Computed values

Rh grown pseudomorphically on Au(110), overlayer coverage Θ = 1 monolayer / r2SCAN+rVV10 / E_vac − E_F: 4.52 eV / minimum first-layer–substrate Au distance: 2.67 angstrom / Bader partial charge per atom in the first layer: 0.14 e / magnitude of the Hirshfeld spin population N↑ − N↓ per atom in the top layer: 1.14 Bohr magnetons / top-layer d-band centroid relative to the Fermi energy: -1.44 eV
Cu grown pseudomorphically on V(100), 3-ML overlayer / r2SCAN+rVV10 (remark: the slab's magnetism may be an artefact) / E_vac − E_F: 4.56 eV / minimum first-layer–substrate V distance: 2.57 angstrom / Bader partial charge per atom in the first layer: -0.43 e / magnitude of the Hirshfeld spin population N↑ − N↓ per atom in the top layer: 0.00 Bohr magnetons / top-layer d-band centroid relative to the Fermi energy: -2.21 eV
SiCl adlayer on the Co/Si-terminated CoSi2(110) surface, simulation cell of 1.21 nm² in the surface plane / rev-vdW-DF2 / WF at 0.8 per nm²: 5.18 eV / mean Bader partial charge summed over each adsorbate, at 0.8 adsorbates per square nanometer: 0.03 e / WF at 6.6 per nm²: 5.53 eV / mean Bader partial charge summed over each adsorbate, at 6.6 adsorbates per square nanometer: 0.06 e / WF at 7.4 per nm²: 5.45 eV / mean Bader partial charge summed over each adsorbate, at 7.4 adsorbates per square nanometer: 0.05 e
RuAl (Pm-3m), unsupported (111) film with a thickness of 1.12 nm, made, 13-atomic-layer slab with two Al-terminated surfaces / RPBE on rescaled r2SCAN geometries (remark: this method missed its lab check on elements' work functions) / electron work function: 4.42 eV
O-adatom-covered hexagonal MoSi2(10-11) (Si-terminated), simulation cell of 1.07 nm² in the surface plane / rev-vdW-DF2 (remark: the surface itself rearranges; at best metastable in rev-vdW-DF2) / WF at 20.6 per nm²: 5.83 eV / mean Bader partial charge summed over each adsorbate, at 20.6 adsorbates per square nanometer: -1.52 e
Si adlayer on the Mo(111) surface, simulation cell of 1.2 nm² in the surface plane / rev-vdW-DF2 / WF at 8.3 per nm²: 4.99 eV / mean Bader partial charge summed over each adsorbate, at 8.3 adsorbates per square nanometer: -0.27 e / WF at 11.6 per nm²: 4.86 eV / mean Bader partial charge summed over each adsorbate, at 11.6 adsorbates per square nanometer: -0.17 e / WF at 14.1 per nm²: 4.78 eV / mean Bader partial charge summed over each adsorbate, at 14.1 adsorbates per square nanometer: -0.14 e
Al(111) surface carrying 4.8 adsorbed bromine atoms per nm², with no termination before adsorption, lateral cell area of 0.83 nm² / rev-vdW-DF2//r2SCAN+rVV10 (remark: a rebuilt layer, which a real surface needn't reach; r2SCAN+rVV10 missed its lab check on level shifts) / φ: 5.15 eV / work function change upon surface modification: 0.91 eV
Mo grown pseudomorphically on Ir(100), 3-ML overlayer / r2SCAN+rVV10 / E_vac − E_F: 4.61 eV / minimum first-layer–substrate Ir distance: 2.70 angstrom / Bader partial charge per atom in the first layer: 0.46 e / magnitude of the Hirshfeld spin population N↑ − N↓ per atom in the top layer: 0.00 Bohr magnetons / top-layer d-band centroid relative to the Fermi energy: -0.18 eV
NO adlayer/TiSi(210) (Si-terminated, b < c < a), simulation cell of 0.97 nm² in the surface plane / rev-vdW-DF2 (remark: the surface itself rearranges; at best metastable in rev-vdW-DF2; lies above a mixture of thinner and denser layers in rev-vdW-DF2) / WF at 8.2 per nm²: 5.92 eV / mean Bader partial charge summed over each adsorbate, at 8.2 adsorbates per square nanometer: -1.71 e / WF at 10.3 per nm²: 6.01 eV / mean Bader partial charge summed over each adsorbate, at 10.3 adsorbates per square nanometer: -1.52 e
Cu (Fm-3m), unsupported (111) film with a thickness of 1.86 nm, made, slab of 9 atomic layers, ordered N adlayer (9 atoms/nm²) on the top surface / PBEsol on rescaled r2SCAN geometries (remark: this method missed its lab check on elements' work functions) / (Φ_top + Φ_bottom)/2: 5.74 eV
W(110) surface carrying 21.2 adsorbed hydrogen atoms per nm², with no termination before adsorption, lateral cell area of 0.85 nm² / r2SCAN+rVV10 (remark: this method missed its lab check on level shifts) / φ: 4.83 eV / work function change upon surface modification: -0.10 eV
one Ni atom on freestanding graphene with a single C vacancy surrounded by 3 substitutional N atoms in place of its rim atoms, landing site, 71 atoms in the sheet supercell / r2SCAN+rVV10 / E_vac − E_F on the atom's side: 3.35 eV
C-covered NiAl(110) surface with Al/Ni termination (atomic C adlayer), simulation cell of 0.94 nm² in the surface plane / rev-vdW-DF2 (remark: the surface itself rearranges; lies above a mixture of thinner and denser layers in rev-vdW-DF2) / WF at 5.3 per nm²: 5.03 eV / mean Bader partial charge summed over each adsorbate, at 5.3 adsorbates per square nanometer: -1.67 e
surface-bound OH on the (111) facet of platinum, simulation cell of 1.29 nm² in the surface plane / rev-vdW-DF2 / WF at 17.1 per nm²: 6.36 eV / mean Bader partial charge summed over each adsorbate, at 17.1 adsorbates per square nanometer: -0.31 e
Au (Fm-3m), free-standing [111] NW (diameter 0.56 nm), 10 atoms per period / r2SCAN meta-GGA (remark: this method missed its lab check on elements' work functions; partly reconstructed from the ideal cut) / electron work function: 5.17 eV
N adlayer on the Rh(211) surface, simulation cell of 1.07 nm² in the surface plane / rev-vdW-DF2 (remark: the surface itself rearranges; may be far too high, as forms that rebuild the surface were set aside) / WF at 15.0 per nm²: 5.98 eV / mean Bader partial charge summed over each adsorbate, at 15.0 adsorbates per square nanometer: -0.69 e